Calculations on H_i defect in amorphous In-Ga-Zn oxide, cation ratio In:Ga:Zn = 1:1:4 with HSE (remark: a learned potential made the glass; not checked against measurements; some of its traps are shallow in r2SCAN, and may ionise in a larger cell) yield a std. dev. across sites of the relative energy of OH with two neighboring trapped electrons vs. the hydride (charge -1) of 0.39 eV.

Calculations on the coherent twin boundary through the cations on (111) in NbC (Fm-3m) with r²SCAN (remark: not checked against measurements) yield a fault energy per unit area of 191 mJ/m².

Calculations on Sb-doped wurtzite GaN with Sb on 4.17% of cation sites (fully relaxed Ga46Sb2N48 supercell, one special quasi-random structure) with HSE (remark: not checked against measurements) yield a longitudinal sound velocity v33^D of 7.77 km s⁻¹.

With ωB97M-V/SMD//B3LYP-D4, we obtain for H3O⁺-assisted cleavage of the In–N bond by HF in water for the In(OH)F(H2O)-NHIn(OH)2(H2O) cluster model of InN (3 more waters included explicitly, 1 mol dm⁻³ etchant with its components already associated, metal first takes up the new ligand) (remark: this method missed its lab check; the metal has fewer neighbors than in many solids, so may react far more easily than its film; the metal may hold too few waters; ωB97M-V's barriers on metals are below measured ones; forms with a further bridge, which can be much lower, were left out) a largest free energy barrier at 25 °C measured from the reactants or any preceding minimum of 82.1 kJ mol⁻¹ and a log10 of the Eyring rate constant per bond (s⁻¹) at 25 °C and 1 M preassociated etchant of -1.6.

Calculations on gaseous CoCl(AsH3) (name: (arsine)chlorocobalt) with ωB97M-V//ωB97X-D3(BJ) (remark: not checked against measurements) yield an adiabatic ionisation energy of 7.62 eV.

With ωB97M-V//ωB97X-D3(BJ), we obtain for the gas-phase dissociative ionization e⁻ + CuCp(NCMe) → CuCp + MeCN⁺ + 2 e⁻ (NCMe: acetonitrile) (remark: not checked against measurements) a thermodynamic threshold energy at 0 K of 13.26 eV.

Calculations on an O atom (bonded to 1 In, 1 Ga and 2 Zn; 3.85 Å from the defect) at interstitial H (charge +1; as a hydroxyl; nearest metals Ga at 2.3 Å, Zn at 2.5 Å, Zn at 2.7 Å, In at 2.8 Å and In at 3.5 Å) in InGaZnO4 quenched into the amorphous state at 270 K ps⁻¹ with LAK on r2SCAN geometries (remark: such values missed their lab check; a learned potential made the glass; includes a lasting rearrangement of the glass) yield a nuclear quadrupole coupling constant C_Q of ¹⁷O of -2.20 MHz.

With RPBE on r2SCAN geometries, we obtain for a W-on-Al substitution in hexagonal AlTi2N (P63/mmc) (remark: not checked against measurements) a heat of solution of tungsten (references: bulk W and bulk Al) of 1.60 eV.